(110) face of bare tungsten, ordered monolayer of the phosphonic acid C4H11O3P (R-PO(OH)2 → RPO3* + H2, R = butyl) / rev-vdW-DF2 (remark: not checked against measurements; a small difference, which magnifies errors) / grafting energy per additional molecule between grafting densities of 3.54 and 4.04 nm⁻² (negative = favourable) -3.8 eV / grafting energy per additional molecule between grafting densities of 4.04 and 4.72 nm⁻² (negative = favourable) -3.8 eV
(110) face of bare molybdenum, ordered monolayer of the phosphonic acid C12H11O3P (R-PO(OH)2 → RPO3H* + ½ H2, R = biphenyl-4-yl) / r²SCAN+rVV10 on rev-vdW-DF2 geometries (remark: not checked against measurements; a small difference, which magnifies errors) / grafting energy per additional molecule between grafting densities of 3.58 and 4.09 nm⁻² (negative = favourable) -3.9 eV / grafting energy per additional molecule between grafting densities of 4.09 and 4.77 nm⁻² (negative = favourable) -5.4 eV
bare monoclinic WO₃(001) substrate, ordered monolayer of the carboxylic acid C13H10O2 (R-COOH → RCOO* + H*, R = biphenyl-4-yl, H* on a surface anion) / optB88-vdW on rev-vdW-DF2 geometries (remark: not checked against measurements; a small difference, which magnifies errors; at one density or more, protons moved, so the layer isn't quite the equation's product) / grafting energy per additional molecule between grafting densities of 1.84 and 3.69 nm⁻² (negative = favourable) -2.5 eV
bare copper(111), inhibitor layer of hexafluoroacetylacetone (enol) (bound by Hhfac → C5HO2F6* + ½ H2), simulation cell cross-section 1.48 nm² / optB88-vdW//r²SCAN+rVV10 (remark: r2SCAN+rVV10 missed its lab check on layers' densities and losses) / coverage-dependent reaction energy per added molecule (0 to 0.7 molecules per nm²) -0.47 eV / coverage-dependent reaction energy per added molecule (0.7 to 1.3 molecules per nm²) -0.84 eV / coverage-dependent reaction energy per added molecule (1.3 to 2 molecules per nm²) -1.08 eV / coverage-dependent reaction energy per added molecule (2 to 2.7 molecules per nm²) -0.70 eV / coverage-dependent reaction energy per added molecule (2.7 to 3.4 molecules per nm²) 0.82 eV